Computed values

harmonic transition-state theory on r2SCAN+rVV10//rev-vdW-DF2 run on reaction HCOOH* → HCO* + OH* on Ru(0001) precovered with 1.9 (MeCp) per nm², 1.59 nm² cell (remark: the same calculation in rev-vdW-DF2 missed its lab check on clean surfaces' barriers; an adsorbed state may be short-lived) finished: log10 of the reverse rate constant in s⁻¹ at 300 °C, per site at unit coverages = 2.9
BEEF-vdW on rescaled rev-vdW-DF2 geometries run on Mg in place of one Si atom 1.9 Å below the Co/Si-terminated CoSi2(110) surface (remark: the same calculation in rev-vdW-DF2 missed its lab check on pure metals) finished: ΔE_sub (Mg from Mg(s), Si to Si(s)) = 1.28 eV, energy of segregation from the corresponding site 3.8 Å deep to this site (negative if favorable) = 0.13 eV
r2SCAN meta-GGA run on GaAs (gallium arsenide), defect pair of a substitutional Si impurity at the As site and the As vacancy, charge +2, Cs symmetry, local vibrational mode: the highest of 3, mainly a stretch of Ga-Si finished: wave number within the harmonic approximation = 422 cm^-1, harmonic wavenumber for a supercell of 64 lattice sites with single-k-point sampling = 424 cm^-1, harmonic frequency with the defect's ²⁸Si replaced by ³⁰Si = 411 cm^-1
r2SCAN+rVV10 run on Mo_3 on clean monoclinic ZrO2(-111), lowest form found, unreacted with the surface (remark: this method missed its lab check; a much lower form may have been missed; the flat form isn't level) finished: ΔE per atom relative to bulk metal = 2.88 eV, cohesive energy per atom of the adsorbed cluster, including its bonding to the surface, vs. free atoms (positive = bound) = 3.11 eV
HSE06 hybrid DFT run on monoclinic (P21/c) Hf0.5Zr0.5O2 with Mg on 6.25% of the cation sites and W on 6.25% of the cation sites, stress-free, one quasi-random Hf14Zr14Mg2W2O64 cell (remark: not checked against measurements) finished: calculated band gap Eg (counting any defect levels) = 3.99 eV
r2SCAN meta-GGA run on monoclinic hafnium oxide (P2_1/c), defect pair of a substitutional Sc impurity at the Hf site and a substitutional W impurity at the Hf site, in its lowest form at each charge (remark: not checked against measurements) finished: E(0/1−) - E_VBM = 3.04 eV, pressure derivative of the (0/-1) level position above the valence-band maximum = 18 meV/GPa, pressure coefficient of the (0/-1) transition level relative to the conduction band, as depth below the CBM = -12 meV/GPa
PBEsol on HSE06 geometries run on 4H-silicon carbide (P6_3mc), defect pair of C on the Si site and a substitutional Mg impurity at the Si site, 4H polytype, charge 0, spin 1, on the hexagonal site of Si and the quasi-cubic site of Si, about C1 symmetry, nucleus: Mg with 4 C at 2.09 to 2.21 Å, part of the defect, 3.12 Å from the atom with the most spin (remark: the ground state is unsure) finished: ²⁵Mg nuclear quadrupole coupling constant = -7.90 MHz, atomic spin population (Voronoi partitioning) = 0.048 electrons
PBEsol ΔSCF on r2SCAN+rVV10 geometries run on bare α-Al2O3(0001), Cl atom (in Cl2Si; bonded to Si, and to Al of the surface; Cl-Si 2.35 Å, Cl-surface Al 2.28 Å) of the adsorbed product of the step SiCl3* → SiCl2* + Cl* (earlier: Si2Cl6 dissociates at its bond to SiCl3; SiCl3 = trichlorosilyl), coverage 0.73 per nm² (remark: its lab check passed, but had no case like this; the product may have lower forms) finished: Cl 2p3/2 core-level binding energy (CLBE, from the surface's pre-adsorption vacuum level, aligned to one measured peak) = 205.18 eV
HSE06-D3(BJ) on r2SCAN+rVV10 geometries run on bilayer of GaSe-type Ga2SSe (Se-Ga-Ga-S from the bottom) on HfS2 midway between AbC AccA and AbC BaaB stacking, sites lettered from the bottom, anions in capitals, strained to a common lattice (remark: not checked against measurements; sensitive to the layer spacing, which this method didn't relax) finished: energy relative to AbC AccA stacking = 26.25 meV per unit cell
r2SCAN+rVV10 run on solid LaCl3 (P63/m), etch reaction LaCl3(s) + 3 Hacnac(g) → La(acnac)3(g) + 3 HCl(g) (acnac = 4-iminopent-2-en-2-olate) finished: energy of the overall reaction per atom removed = 3.85 eV
DFT (PBEsol) run on Ni (Fm-3m), free-standing 1 nm thick (111) film, 5 atomic layers, 300 K, current along [10-1] (remark: not checked against measurements) finished: ballistic-limit G/W = 21.2 G₀/nm, ballistic conductance per unit area = 1.64 ×10¹⁵ S/m², ballistic conductance per unit area relative to bulk = 0.862, σ/σ_bulk (same constant τ) = 0.842, majority-spin fraction of the ballistic conductance = 33 %
ωB97X-D3(BJ) run on gas-phase reaction CoCp2 + SiF(OSiH3)3 → CoCpF + Si(OSiH3)3(cyclo[CHCHCHCHCH]), second reactant: a molecular model of a fluoride; surface modeled: silica finished: ΔS of reaction at 1 bar and 298 K = 36.9 J/(mol K), ΔZPE of reaction = -2.0 kJ/mol
r2SCAN+rVV10 run on fluorinated rutile SnO2(110), with 9.3 F per nm², reaction Sn(OCH3)* + F* + CH3OH(g) → Sn(OCH3)2* + HF(g) at a top Sn atom (originally bonded to 5 O and 1 F), 1.29 nm² cell (remark: not checked against measurements; a state may be metastable; sensitive to the slab's thickness) finished: energy of reaction for ligand uptake = 1.69 eV
r2SCAN meta-GGA run on quartz-type germanium dioxide, Pd in an interstitial position finished: closest palladium–oxygen distance, charge state +3 = 1.95 Å, closest palladium–oxygen distance, charge state +1 = 2.09 Å, closest palladium–oxygen distance, charge state 0 = 2.04 Å, closest palladium–oxygen distance, charge state -1 = 2.10 Å, closest palladium–oxygen distance, charge state -2 = 2.24 Å
PBEsol on HSE06 geometries run on amorphous Al2O3 film on amorphous InGaZn4O7, O vacancy with 2 N in place of 2 O beside it (charge 0; 0.7 Å into the amorphous Al2O3 from the interface; nearest its centre are N at 1.0 Å, Al at 1.3 Å and Al at 1.7 Å) in a stack (remark: atoms' shifts narrowly missed their lab check; one small model of the interface; includes a wider rearrangement of the stack; atoms move off their sites) finished: initial-state Al 2p XPS shift produced by the defect at a single atomic site 1.3 Å from its center = -0.53 eV, initial-state Al 2p XPS shift produced by the defect at a single atomic site 1.7 Å from its center = 0.49 eV, initial-state contribution to the defect-induced Zn 2p binding-energy shift ΔEB of an individual atom 2.4 Å from the defect center (algebraically lower of 2 distinct shifts at that distance) = 0.59 eV, change in Zn 2p binding energy on introducing the defect (initial-state model, single atom, higher in value of 2 kinds of site 2.4 Å from the defect centre) = 0.97 eV, initial-state O 1s XPS shift produced by the defect at a single atomic site 2.6 Å from its center = 0.34 eV, initial-state contribution to the defect-induced O 1s binding-energy shift ΔEB of an individual atom 2.8 Å from the defect center (algebraically lower of 2 distinct shifts at that distance) = 0.15 eV
DFT (PBEsol) run on Ca at the coincidence interface of Cu(111) with N-terminated TiN(111), one solute atom per 0.66 nm², matched at 4:3 surface cells, rotated by 30°, TiN strained by -2.4% and -2.4% (remark: the same calculation in r2SCAN missed its lab check; an idealized interface, with no sites tried inside the TiN; may depend strongly on the coverage; the two sides sheared, so it depends on the coverage) finished: Rice-Wang strengthening energy per solute atom (positive = strengthening, negative = embrittling), solute remaining on the Cu surface = -0.48 eV
RPBE + harmonic transition-state theory on rescaled r2SCAN geometries and vibrations run on Nb2N (P-31m), Cl migration by the interstitial mechanism, at rest Cl takes a site of N and pushes that atom out, in the fastest direction, within the (001) plane (remark: not checked against measurements; the lowest interstitial has a host atom off its site, which may take a high barrier to reach; in the undisturbed crystal it would dissolve less, bind to vacancies more strongly and perhaps move faster; the small cell strains the saddle, raising its energy; most of the impurity would be trapped at vacancies, so a measured diffusivity would be lower; reaching this path from the most stable site may cost more) finished: log₁₀ D (D in m²/s) at 100 °C = -20.6, log₁₀ D (D in m²/s) at 400 °C = -14.7, log₁₀ D (D in m²/s) at 800 °C = -11.9, diffusion activation energy Q (from the slope of the Arrhenius plot at 400 °C) = 0.98 eV, common logarithm of the diffusion frequency factor D₀ in m²/s at 400 °C = -7.3
HSE06 hybrid DFT run on O-site C with added H close to the a-HfO2/a-In3GaZn2O8 interface, 0.5 Å into the amorphous In3GaZn2O8 from interface 1 (remark: one site in one model; one charge is only metastable; the glass itself may hold the carrier; this method missed its lab check) finished: (+1/0) charge transition level above the a-In3GaZn2O8 VBM = 2.39 eV
r2SCAN with a full core hole run on a-In-Zn-O (cation ratio In:Zn = 5:1), O atom (neighbours Zn at 2.01 Å (which has 3 O), In at 2.05 Å (6 O), Zn at 2.09 Å (4 O), In at 2.18 Å (6 O); 2.76 Å from the defect) at an O vacancy (charge 0; the missing O was bonded to 1 In and 2 Zn; nearest metals Zn at 1.6 Å, Zn at 1.6 Å, In at 1.8 Å, In at 3.1 Å and In at 3.6 Å) (remark: such values missed their lab check; a learned potential made the glass) finished: oxygen K-edge absorption threshold shift ΔE relative to the same atom in the absence of the defect = -0.15 eV, centre-of-gravity shift of the O K-edge absorption spectrum with respect to the same atom in the defect-free cell = -0.01 eV
binary-encounter-Bethe (BEB) theory on G0W0 levels//ωB97X-D3(BJ) run on gaseous Si2, name: disilicon (remark: not checked against measurements) finished: electron energy E_max at peak ionization cross section = 44 eV
HSE06 hybrid DFT run on monoclinic gallium oxide, defect pair of a substitutional F impurity at the O site and a substitutional Li impurity at the Ga site, charge 0, spin 1/2, on the Ga site with 4 O at a mean 1.84 Å and the O site with 3 Ga at a mean 1.91 Å, about C1 symmetry, nucleus: O with 3 Ga at 1.85 to 1.99 Å, 2.54 Å from the atom with the most spin finished: isotropic ¹⁷O HFCC = -28.9 MHz, A_dip(¹⁷O) (A∥ = A_iso + 2A_dip) = -20.6 MHz, electric quadrupole interaction constant eQV_zz/h of O-17 = 3.68 MHz, quadrupole asymmetry parameter = 0.09, atomic spin population (Voronoi partitioning) = 0.116 electrons, PAW-sphere s spin population of the atom = 0.004 electrons
r2SCAN+rVV10 on rev-vdW-DF2 geometries run on bare RuO2(110) surface, ordered monolayer of the phosphonic acid C18H39O3P (R-PO(OH)2 → RPO3H* + H*, R = octadecyl, H* on a surface anion) (remark: this kind of calculation missed its lab check; r2SCAN+rVV10's magnetism here may be an artefact; at one density or more, not every molecule is bonded to the surface; at one density or more, protons moved, so the layer isn't quite the equation's product; at one density or more, without spin, though the layer may be magnetic; at one density or more, a proton has passed between the heads, so the equation gives their average form) finished: packing density with the lowest energy per molecule among 2.55, 3.4 and 5.1 = 2.55 molecules/nm²
r2SCAN+rVV10 run on clean C54 TiSi2(001) surface, O atom (bonded to C, and to Si and Ti of the surface) of intact adsorbed HCHO, coverage 0.64 per nm² (remark: the thin slab distorts; the surface is metastable, as it has a lower form) finished: bonded O–C distance = 1.44 Å, interatomic distance of the O-Si bond (adsorbate to substrate) = 1.80 Å, interatomic distance of the O-Ti bond (adsorbate to substrate) = 2.24 Å, height h above the top non-H atom of the adsorbate-free slab = 1.4 Å
TASK on r2SCAN geometries run on 3C-SiC (F-43m) with O on 3.12% of the Si sites (1.5×10²¹ cm⁻³), periodic array of neutral dopants, at the undoped r2SCAN lattice, site symmetry mm2, no spin-orbit coupling (remark: not checked against measurements) finished: ΔEV on doping (host-core aligned) = 0.016 eV, spectral weight retained by the valence band edge = 87 %, projection of the VBM state onto O = 4.9 %, VBM spin splitting (minority − majority) = 0.063 eV, ΔEC on doping (host-core aligned) = 0.209 eV, retained spectral weight at the conduction band minimum (CBM) = 89 %